DFT results

r2SCAN+rVV10 predicts that the reaction O-Si(SiCl3)Cl2* + glycol → O-Si(SiCl3)Cl(OCH2CH2OH)* + HCl (co-reactant's ligand exchange; following O-H* + Si2Cl6 → O-Si(SiCl3)Cl2* + HCl; the grafted Si is bonded to one O of the surface; SiCl3 = trichlorosilyl) on (101) face of α-cristobalite (SiO<sub>2</sub>) bearing 4.9 single silanols (≡Si–OH) per square nanometre (1.63 nm² cell) has a newly formed Si–O bond distance in the final state of 1.63 angstrom and a newly formed H–O bond distance in the final state of 0.98 angstrom. r2SCAN+rVV10 predicts that the etch step (*Si)2(*SiI)SiI + H2O(g) + H2O(g) → (*Si)2(*SiI)Si(OH) + HI(g) + H2O(g) (H2O replacing I, with a second H2O as the proton's relay) on Si(100)-(2×1), with one I on each dimer atom (1.18 nm² cell) (remark: includes the strain of a crowded layer) has a newly formed Si–O bond distance in the product state of 1.64 angstrom. r2SCAN+rVV10 predicts that the reaction O-H* + SiH3Me → O-SiH2Me* + H2 (first ligand exchange) on hydroxylated monoclinic-phase HfO<sub>2</sub>(-111) at 2.3 terminal plus 2.3 bridging OH per nm² (1.31 nm² cell) has a newly formed Si–O bond distance in the final state of 1.62 angstrom. r2SCAN+rVV10 gives the etch step (*C)3Si(OH) + H2O(g) → (*C)2Si(OH)2 + *CH (H2O breaking the Si-C back bond) on H/4H-SiC(0001) at a coverage of one H on every surface Si site (0.98 nm² cell) (remark: on the hexagonally stacked one of this polytype's two terraces) a newly formed Si–O bond distance in the product state of 1.66 angstrom and a newly formed C–H bond distance in the product state of 1.08 angstrom.